First-principles data

Crystal, System, Theory, Remark, Result
reaction Rh(EtCp)(chd)* → Rh(chd)* + (EtCp)* on Rh(111) precovered with 5.7 NH per nm², "1.57 nm² cell, chd: 1,3-cyclohexadiene", harmonic transition-state theory on r²SCAN+rVV10//rev-vdW-DF2, "the same calculation in rev-vdW-DF2 missed its lab check on clean surfaces' barriers; DFT didn't follow the whole path; the slab's lower magnetic state isn't used; may be too fast, as any rise to the separated fragments isn't counted", "log10 of the forward rate constant in s⁻¹ (200 °C) -8.0; log10 of the forward rate constant in s⁻¹ (300 °C) -4.4; log10 of the forward rate constant in s⁻¹ (400 °C) -1.8; log10 of the reaction probability per collision from the gas (300 °C, if the layer doesn't block it) -11.9"
reaction HCOOH* + F* → HCOO* + HF* on Ru(0001) precovered with 11.8 F per nm², slab area 1.02 × 10⁻¹⁴ cm² per cell, harmonic transition-state theory on RPBE//rev-vdW-DF2, "only an estimate, as no saddle converged", "log10 of the forward rate constant in s⁻¹ (200 °C, per site at unit coverages) -1.8; log10 of the forward rate constant in s⁻¹ (300 °C, per site at unit coverages) 0.7; log10 of the forward rate constant in s⁻¹ (400 °C, per site at unit coverages) 2.5"